Calculated properties

Within HSE06 hybrid DFT, BaMnBi2O8 (space group C2/m) is found to have a theoretical energy band gap of 2.42 eV.
Within HSE06 hybrid DFT, LuLiSSe (space group C2/m) is found to have a theoretical energy band gap of 2.78 eV.